DFT results

Ca2NF (space group Fd-3m, cubic) was studied in HSE06 hybrid DFT, where its atomic volume equals 15.5 Å3/atom.

The neutral point defect V(N) (site 2 of 8) in InGa4Al3N8 (space group Cm, monoclinic) (32-atom simulation cell, with respect to the elemental phases) was studied in HSE06 hybrid DFT, where its formation enthalpy equals 5.40 eV.

Within BEEF-vdW, La5AgIn4 (space group P4/mmm, tetragonal) (remark: doubtful: it includes the strain energy of another functional's geometry) is found to have an E_f of -0.46 eV per atom.

Within r2SCAN meta-GGA, HfTiN (space group P3m1) is found to have a lattice constant a of 3.125 Å, a unit-cell edge length c of 4.965 Å, a ρ_calc of 9.508 g cm⁻³, a mean nearest-neighbor separation of 2.160 Å and a shortest interatomic contact of 2.126 Å.

Within TM, the neutral point defect V(Si) (next to 2 Ge and 2 Si) in Si3Ge2Sn (space group I-4m2, tetragonal) (30-atom simulation cell, with respect to the elemental phases) (remark: doubtful: it includes the strain energy of another functional's geometry) is found to have a formation enthalpy of 0.92 eV.

Within GGA-PBEsol, the point defect Ru(Sn) in cubic BaSnO3 (1 out of 8) is found to have a net spin magnetic moment per cell of 2.074 μB and a maximum spin magnetic moment on a single atom of 1.214 μB.

Within HSE06 hybrid DFT, the (100) surface of Hf2ZrCN2 (space group Immm) (9.7 Å film) is found to have a computed energy band gap of 0.00 eV.

The point defect As(Ge) (4-fold site) in SrAu2Ge2 (space group Cmme, orthorhombic) (1 out of 12) was studied in HSE06 hybrid DFT, where its density of electronic states g(E) within roughly 0.4 eV on either side of the Fermi level equals 0.332 states/eV per atom.

Within r2SCAN meta-GGA, the point defect Lu(Ru) (site 1 of 2) in 9R-BaRuO3 (space group R-3m, rhombohedral) (1 out of 6) is found to have a lattice constant a of 5.778 Å, a unit-cell edge length c of 22.11 Å, a mean dopant–neighbour distance over the 6 closest atoms of 2.180 Å and a relative change in volume per atom of 3.549 %.

The point defect Li(Al) in MnAl (space group Pm-3m, cubic) (1 out of 16) was studied in GGA-PBEsol, where its lattice constant a equals 2.915 Å, its mean dopant–neighbour distance over the 8 closest atoms equals 2.510 Å and its relative change in volume per atom equals 0.153 %.

The neutral point defect V(O) in CaPdO3 (space group P6_322, hexagonal) (30-atom simulation cell, with respect to the elemental phases) was studied in GGA-PBEsol, where its formation enthalpy equals 2.28 eV.

Within GAM, LaIrZn (space group P-6m2, hexagonal) (remark: doubtful: it relaxed to a cell whose proportions differ from the given one's by over 8%) is found to have a density of electronic states g(E) within roughly 0.2 eV on either side of the Fermi level of 0.556 states/eV per atom and a mean Fermi speed of 3.800 10⁵ m/s.

Within DFT-LDA, the (0001) surface plane of Ta2W5 (space group R-3m, rhombohedral) (12.9 Å thick layer) (remark: doubtful: it includes the strain energy of another functional's geometry) is found to have a surface formation energy of 3.79 J/m^2.

Within DSH, O substituting for N (site 1 of 3) in SrMg2CrN4 (space group Pmn21) (1 in 16) is found to have a computed widest gap in the density of states around EF of 3.123 eV, a computed gap between the highest occupied and lowest unoccupied levels of 3.123 eV, a net spin magnetic moment per cell of 1 μB and a maximum spin magnetic moment on a single atom of 1.128 μB.

Within r2SCAN+D3(BJ), Nb2Sn2S7Se (space group P3m1, trigonal) is found to have a density of electronic states g(E) within roughly 0.4 eV on either side of the Fermi level of 0.327 states/eV per atom.

Within PBEsol+D3, the (010) surface plane of La2SnO5 (space group Pbam, orthorhombic) (9.7 Å thick layer) is found to have a surface formation energy of 1.68 J/m^2.